When a Ga atom (bonded to 4 O; 2.77 Å from the defect) at an O vacancy holding one H (charge +1; as H on metal; the missing O was bonded to 2 Ga and 1 Zn; nearest metals Ga at 1.7 Å, Zn at 1.8 Å, Ga at 2.8 Å, Zn at 3.4 Å and Ga at 3.7 Å) in low-density amorphous structure of InGaZnO4 at 5.24 grams per cubic centimetre is calculated with r2SCAN meta-GGA (remark: not checked against measurements; a learned potential made the glass; the structure isn't a minimum in HSE06; includes a lasting rearrangement of the glass; without the cell's charged background, about 0.2 eV higher per unit of positive charge; with the core hole its sign may differ), the initial-state Ga 1s core-level shift (CLS) from the mean Ga binding energy in the defect-free film is 0.60 eV and the initial-state Ga 1s core-level shift (CLS) from the same atom's binding energy in the pristine structure is 0.47 eV.

When NH3* + F* → NH2* + HF* on Si-terminated TaSi2(10-12) is calculated with optB88-vdW//rev-vdW-DF2 (remark: the same calculation in rev-vdW-DF2 missed its lab check; the saddle is mainly another motion than the bond's breaking), the activation energy relative to the separately adsorbed reactants is 1.26 eV.

When the gas-phase dissociation AlCl3(AsH3) → AlCl3 + AsH3 is calculated with B2GP-PLYP-D3(BJ)//ωB97X-D3(BJ) (remark: not checked against measurements), the BDE at 0 K is 0.71 eV.

We ran r2SCAN meta-GGA on Al at the fcc Cu Σ19(331)[1-10] symmetric tilt grain boundary (on a Cu site at a distance of 3.3 Å from the grain boundary plane, 1 solute atom per 1.11 nm² of boundary) (remark: this method missed its lab check) and found that its E_seg relative to a substitutional site in bulk Cu (negative if bound) is 0.01 eV.

We ran r2SCAN meta-GGA on a Ga atom (bonded to 5 O; 2.51 Å from the defect) at interstitial H (charge -1; as a hydroxyl; nearest metals Ga at 2.5 Å, Ga at 2.6 Å, Zn at 2.6 Å, In at 2.8 Å and Ga at 2.8 Å) in amorphous In-Ga-Zn-O (In:Ga:Zn = 1:2:1) (remark: not checked against measurements; a learned potential made the glass; it may ionize in a larger cell; metals trap two of the electrons, and in HSE06 such forms are almost never as stable as charge +1; without the cell's charged background, about 0.2 eV higher per unit of positive charge; with the core hole its sign may differ) and found that its initial-state Ga 1s core-level shift (CLS) from the mean Ga binding energy in the defect-free film is -0.01 eV and its initial-state Ga 1s core-level shift (CLS) from the same atom's binding energy in the pristine structure is 0.07 eV.

When an O atom (neighbours Ga at 1.89 Å (which has 3 O), Zn at 2.04 Å (4 O), In at 2.13 Å (4 O), In at 2.46 Å (6 O); 2.41 Å from the defect) at an O vacancy (charge +1; the missing O was bonded to 1 In, 1 Ga and 1 Zn; nearest metals Ga at 1.8 Å, Zn at 1.9 Å, In at 2.4 Å, Zn at 3.3 Å and Zn at 3.4 Å) in amorphous In-Ga-Zn oxide (In:Ga:Zn = 2:1:2) is calculated with LAK on r²SCAN geometries (remark: a learned potential made the glass; this form is never the stable one in HSE06), the site-projected s spin magnetisation (PAW sphere) is 0.004 electrons and the atomic p spin population (PAW sphere) is 0.063 electrons.

We ran HSE06 hybrid DFT on Mo on S's site in free-standing monolayer MoS2 (2H) under 2% biaxial tension (remark: such values missed their lab check) and found that its (+/0) level relative to the valence band maximum is 0.30 eV, its (+/0) level's depth below the conduction band minimum is 1.45 eV, its vacuum-referenced (+1/0) charge transition level is -5.98 eV, its (0/−) level relative to the valence band maximum is 1.32 eV, its (0/−) level's depth below the conduction band minimum is 0.43 eV and its vacuum-referenced (0/-1) charge transition level is -4.96 eV.

When an O atom (bonded to 2 In and 2 Zn; 3.05 Å from the defect) at an O vacancy (charge +2; the missing O was bonded to 1 In, 1 Ga and 1 Zn; nearest metals In at 2.2 Å, Zn at 2.3 Å, Ga at 2.8 Å, Zn at 3.1 Å and Zn at 3.4 Å) in amorphous In-Ga-Zn oxide (In:Ga:Zn = 1:1:4) is calculated with LAK on r²SCAN geometries (remark: such values missed their lab check; a learned potential made the glass), the NQCC C_Q for ¹⁷O is 2.12 MHz.

When the gas-phase ligand exchange B(CH3)3 + AlH3 → BH(CH3)2 + AlH2(CH3) is calculated with ωB97M-V//ωB97X-D3(BJ) (remark: not checked against measurements), the ΔH_r(T = 298 K) is 7.9 kJ mol⁻¹, the reaction free energy ΔG at 100 °C and 1 bar is -4.6 kJ mol⁻¹, the reaction free energy ΔG at 200 °C and 1 bar is -8.2 kJ mol⁻¹, the reaction free energy ΔG at 300 °C and 1 bar is -11.9 kJ mol⁻¹ and the reaction free energy ΔG at 400 °C and 1 bar is -15.6 kJ mol⁻¹.

When one Bi atom on free-standing monolayer 1H-WS2 with one W vacancy is calculated with RPBE on r²SCAN+rVV10 geometries (remark: not checked against measurements; leaving the opening costs more), the permeation barrier across the sheet, referenced to the lowest-energy site is 1.93 eV.

We ran optB88-vdW//r²SCAN+rVV10 on the reaction [C2H3O2]* + Ta(NMe2)5 → NMe2* + [C2H3O2]Ta(NMe2)4* (Ta(NMe2)5 = pentakis(dimethylamido)tantalum) at a full inhibitor layer of acetic acid (bound by AcOH → C2H3O2* + ½ H2; 7.4 per nm²) on clean W(110) surface (supercell area of 1.48 nm²) (remark: not checked against measurements; a surface atom is drawn up, over an unknown barrier; from a constrained structure, not a true saddle) and found that its apparent barrier (transition state vs. separated reactants) is 7.03 eV and its E_a from the adsorbed state is 7.86 eV.

When Hf6NiSb2 (space group P-62m) (geometry optimized at the r²SCAN level) is calculated with LAK, the ballistic conductance per unit area across the (0001) plane is 0.761 ×10¹⁵ S/m², the ballistic conductance per unit area across the (10-10) plane is 0.129 ×10¹⁵ S/m², the ballistic conductance per unit area across the (11-20) plane is 0.127 ×10¹⁵ S/m² and the ballistic conductance per unit area across the (10-11) plane is 0.669 ×10¹⁵ S/m².

When isolated Nb atom on substrate-free single-layer h-BN with a 21.8° misorientation tilt boundary of pentagons and heptagons having homonuclear B-B bonds (landing site when arriving from above) is calculated with r²SCAN+rVV10, the Bader effective charge of Nb, positive for electron loss is 0.45 e, the Hirshfeld atomic spin moment, Nb is 3.91 μ_B, the total magnetic moment is 5 μ_B, the shortest Nb–N distance d_min is 2.33 angstrom and the shortest Nb–B distance d_min is 2.63 angstrom.

We ran PBEsol ΔSCF on r²SCAN+rVV10 geometries on a C atom (in a molecule with no bond to the surface; bonded to 2 H and 2 C; one of 2 alike) of intact adsorbed BuNH2 on silanol-terminated SiO2 (α-cristobalite, (101) face) with 4.9 single ≡Si–OH sites per nm² (at a coverage of 0.61/nm²) (remark: not checked against measurements) and found that its core-level C 1s binding-energy shift (relative to C bonded to 2 H and 2 C in gaseous BuNH2, 1.52 and 1.52 Å from its heavy neighbours) is -0.40 eV.

When BaNi2Ge2 (space group I4/mmm) (r2SCAN structure) is calculated with r²SCAN + Boltzmann transport with a constant mean free path (remark: this method missed its lab check; so anisotropic that a polycrystal's value can lie far from the mean), the ordinary R_H at 295 K (H ∥ a, low-field limit, negative if electron-like) is 2.03 ×10⁻¹⁰ m³/C, the normal Hall coefficient at 295 K in a weak magnetic field parallel to c (negative for n-type conduction) is 0.030 ×10⁻¹⁰ m³/C and the orientationally averaged weak-field ordinary Hall coefficient at 295 K is 1.36 ×10⁻¹⁰ m³/C.

We ran HSE06 ΔSCF on r²SCAN geometries on a Zn atom (with a share of the trapped electrons; neighbours O at 1.93, 2.00 and 2.07 Å; nearest metal Ga at 2.33 Å; 2.52 Å from the defect) at interstitial H (charge -1; as a hydroxyl; nearest metals Ga at 2.5 Å, Zn at 2.5 Å, Ga at 2.6 Å, In at 3.0 Å and Zn at 3.4 Å) in amorphous In-Ga-Zn-O (In:Ga:Zn = 1:3:2) (remark: not checked against measurements; a learned potential made the glass; metals trap two of the electrons, and in HSE06 such forms are almost never as stable as charge +1; without the cell's charged background, about 0.2 eV higher per unit of positive charge) and found that its Zn 2p core-level shift (CLS) from the mean Zn binding energy in the pristine film is -0.48 eV.

When H2O2 oxidation of the Ge–Ge linkage of Ge(OH)3-GeH3 (a molecular model of germanium) in water (3 more waters included explicitly, 1 mol dm⁻³ etchant, oxidation proceeds stepwise) is calculated with ωB97M-V/SMD//B3LYP-D4 (remark: this method missed its lab check; in ωB97M-V/SMD it lies below a neighboring minimum, so is no barrier from that side), the first transition-state Gibbs energy referenced to infinitely separated reactants (germanium–oxygen bond formation and 2 hydrogen transfers, 25 °C) is 78.2 kJ mol⁻¹.

When the reaction Ti(CH3)Cl3(g) + 21/2 SiH2Cl2(g) → TiSi2(s) + SiCl3CH3(g) + 6 SiHCl3(g) + 3/2 SiCl2(g) + 15/2 H2(g) is calculated with rev-vdW-DF2 (remark: this method missed its lab check, putting depositions too far uphill), the E_elec(products) − E_elec(reactants) is 0.36 eV, the Gibbs free energy of reaction at 200 °C and 1 bar partial pressure of each gas is -1.80 eV, the Gibbs free energy of reaction at 300 °C and 1 bar partial pressure of each gas is -2.18 eV and the Gibbs free energy of reaction at 400 °C and 1 bar partial pressure of each gas is -2.58 eV.

We ran LAK on r²SCAN geometries on an O atom (bonded to 4 Ga; 3.92 Å from the defect) at interstitial H (charge -1; as H on metal; nearest metals Ga at 1.7 Å, Ga at 2.0 Å, Ga at 2.5 Å, Zn at 2.9 Å and Ga at 3.1 Å) in non-crystalline Ga-Zn oxide of metal composition Ga:Zn = 5:1 (remark: such values missed their lab check; a learned potential made the glass; usually not the lowest form at this charge) and found that its NQCC C_Q for ¹⁷O is 3.22 MHz.

We ran PBE0-D3(BJ)//ωB97X-D3(BJ) on the gas-phase dissociative ionization e⁻ + HNEtMe → NEtMe + H⁺ + 2 e⁻ (parent molecule: ethylmethylamine) and found that its thermochemical threshold at 0 K is 17.41 eV.

When the reaction RuOF* → RuO* + F* on Ru(0001) precovered with 5.9 I per nm² (1.02 nm² cell) is calculated with RPBE//rev-vdW-DF2 (remark: this method puts whole depositions too far uphill), the ΔE of reaction with adsorbates at infinite separation is -0.25 eV.

When TiI4* dissociation to TiI3* + I* on the (110) face of the γ phase of TiAl, Al-terminated is calculated with RPBE//rev-vdW-DF2 (remark: may include the slab's own magnetism; DFT didn't follow the whole path), the E_a,app (from the gas-phase reactant) is 0.05 eV.

When O-site F in amorphous In-Ga mixed oxide ([In]:[Ga] = 2:1) (O site, originally CN = 4 with r(Ga–O) = 1.92, 1.93 Å and r(In–O) = 2.12, 2.17 Å) is calculated with DD-PBE0 (remark: a learned potential made the glass; not checked against measurements; one site in one model), the O vacancy filling energy relative to ½F2 (q = 0 empty, q = +1 filled, E_F at the CBM, negative if exothermic) is -4.55 eV and the O vacancy filling energy relative to ½F2 (q = +2 empty, q = +1 filled, E_F at the CBM, negative if exothermic) is -4.70 eV.

When an O atom (bonded to 2 In and 2 Zn; 3.62 Å from the defect) at an O vacancy (charge 0; the missing O was bonded to 1 In and 3 Zn; nearest metals In at 1.3 Å, Zn at 1.7 Å, Zn at 2.4 Å, Zn at 2.6 Å and Zn at 3.5 Å) in amorphous In-Zn oxide (In:Zn = 1:2) is calculated with LAK on r²SCAN geometries (remark: such values missed their lab check; a learned potential made the glass), the NQCC C_Q for ¹⁷O is -2.03 MHz.

When an isolated Cu atom on bare Si(100) with tilted surface dimers in p(2×2) order (adsorption only, no surface reaction) is calculated with HSE06+D3(BJ)//r²SCAN+rVV10 (remark: the same calculation in r2SCAN+rVV10 missed its lab check; the program warned about an electronic state), the E_b = E_slab + E_atom − E_slab+atom is 2.86 eV.

We ran PBEsol + transition-state theory with r²SCAN vibrations on a single Al adatom on the Ca-terminated (311) surface of C15-Al2Ca (non-reconstructed surface, lowest-γ termination) (remark: the same calculation in r2SCAN missed its lab check on pure metals' adatoms; this ideal face wouldn't be stable in equilibrium) and found that its log10 of the defect diffusivity along [0-11] in cm²/s at 300 °C is -9.4.

We ran ωB97M-V/SMD//B3LYP-D4 with no outer waters on the aqueous conversion of [HfF3(H2O)5]⁺ (dodecahedral, singlet) to [HfF3(H2O)3]⁺ (octahedral, singlet) (atom balance closed with H2O(liq)) (remark: not checked against measurements; a structure keeps a stray imaginary mode) and found that its standard-state Gibbs free energy change (25 °C) is 1.0 kJ mol⁻¹.

When the gas-phase dissociative electron attachment e⁻ + SiMe → Si⁻ + CH3 is calculated with PBE0-D3(BJ)//ωB97X-D3(BJ) (remark: not checked against measurements), the thermochemical threshold at 0 K is 1.52 eV.

We ran r²SCAN+rVV10 on the HF adsorption complex on clean Ti(0001) (coverage 0.84 per nm², reacted: split into F (on Ti) and H (on Ti), 1 F-H bond opened) (remark: the slab's magnetism is unchecked; the slab's magnetism is probably much exaggerated) and found that its work function change upon adsorption is -0.01 eV and its absolute net spin population of the adsorbate from Hirshfeld analysis is 0.11 μ_B.

When Er-substituted wurtzite AlN (50% cation-site substitution) (fully relaxed, one Al24Er24N48 SQS, uniform switching through the layered hexagonal (P6_3/mmc) structure) is calculated with r²SCAN+rVV10 (remark: 4f levels left out), the V_TS per cation is 26.35 Å³, the lattice parameter ratio c/a of the transition-state structure is 1.285 and the theoretical energy band gap (at the transition state) is 1.54 eV.

We ran DD-PBE0 on an H-occupied O vacancy in amorphous Ga-Zn oxide with Ga:Zn = 1:5 (remark: a learned potential made the glass; not checked against measurements; leaves out levels buried in the valence band; some of its traps are shallow in r2SCAN, and may ionise in a larger cell) and found that its site-to-site standard deviation of the filled Kohn-Sham defect level, q = -1 is 0.49 eV.

We ran rev-vdW-DF2 on CuCl adsorbed on the Cl-precovered Al-terminated θ-CuAl2(001) surface (8.2 Cl atoms/nm²) (A = 1.46 nm²) (remark: the surface itself rearranges; an adsorbed state may be short-lived; it may split as it lands) and found that its shortest copper-copper bond from adsorbate to surface is 2.33 angstrom, its minimum adsorbate–surface Cu–Al distance is 2.60 angstrom and its copper–chlorine bond length in the adsorbate is 2.11 angstrom.